Q: What does r²SCAN+rVV10 give for a Nb atom (bonded to 5 O, and to O of the surface) of intact adsorbed Nb(OEt)5 on hydroxylated α-Al2O3(0001), with 15.3 bridging OH per nm² (coverage 0.73 per nm²)?
A: The minimum Nb–O bond length is 1.92 Å, the longest Nb-O bond distance is 1.98 Å, the Nb(adsorbate)-O(surface) bond distance is 2.23 Å and the height along the surface normal, measured from the adsorbate-free slab's topmost heavy atom is 2.5 Å.